Computed values

r2SCAN+rVV10 run on Cd13In2Se16 (I-42m), Cu_i (remark: may include the filling of a band) finished: E_b of one added Cu atom = -0.27 eV
r2SCAN run on MgS (P4mm), Cu_i finished: E_b of one added Cu atom = 0.19 eV, partial atomic volume of a single added Cu atom = -14.0 Å^3, Cu-induced change in net cell magnetic moment (one atom added) = 1 μB